ωB97M-V//ωB97X-D3(BJ) run on gaseous Ti(GeH3)(NMe2)3, name: tris(dimethylamido)(germyl)titanium finished: titanium 3d content of the orbital containing the added electron in the relaxed negative ion = 93 %, RMS radius of the excess-electron orbital in the relaxed anion = 1.2 Å